According to HSE06+D3, Bi2Cl5O2Y in Cmcm, #63 has an enthalpy of formation of -1.78 eV per atom.

At the r2SCAN level, HLa6Ni6Y3 in R-3, #148 (no spin) shows an enthalpy of formation of -0.28 eV per atom.

According to r2SCAN, F2Li2MgO in I4/mmm, #139 has an enthalpy of formation of -3.09 eV per atom.

According to r²SCAN+rVV10, chalcopyrite lithium aluminum ditelluride has an enthalpy of formation of -0.83 eV per atom.

At the r2SCAN level, antifluorite dilithium oxide shows an enthalpy of formation of -1.97 eV per atom. Measurements on it find a formation enthalpy of -142.4 kcal/mol (fluorite type, 298 K).

At the r²SCAN+rVV10 level, YbMgNi4 in F-43m shows an enthalpy of formation of -0.26 eV per atom.

According to PBE, CsNi4S4 in R-3m, #166 has an enthalpy of formation of -0.54 eV per atom.

At the r2SCAN level, Cu9Se6Tl2 in P422, #89 shows an enthalpy of formation of -0.19 eV per atom.

According to HSE06+D3, titanium(IV) oxide in Pmmn, #59 has an enthalpy of formation of -3.12 eV per atom. As measured, TiO2 (phase not stated) has a formation enthalpy of -944.7 kJ/mol (298 K).

According to r2SCAN, scandium oxide fluoride in Fddd, #70 has an enthalpy of formation of -4.00 eV per atom.

At the r2SCAN level, HgF2 in Fm-3m shows an enthalpy of formation of -1.61 eV per atom. Measurements on HgF2 (Fm-3m) find a formation enthalpy of -422.58 kJ/mol (298 K).

At the optB86b-vdW level, Ga2HgS3Se in P2, #3 shows an enthalpy of formation of -0.55 eV per atom.